rev-vdW-DF2 gives the reaction Ir(CH2CHCH2)3(g) + 51/2 H2O2(g) → Ir(s) + 9 CO2(g) + 33 H2O(g) (remark: this method missed its lab check, putting depositions too far uphill) a ΔE_rxn (electronic) of -80.64 eV, a thermodynamic driving force as ΔG of reaction at 200 °C, each gas at 1 bar of -91.12 eV, a thermodynamic driving force as ΔG of reaction at 300 °C, each gas at 1 bar of -93.20 eV and a thermodynamic driving force as ΔG of reaction at 400 °C, each gas at 1 bar of -95.22 eV.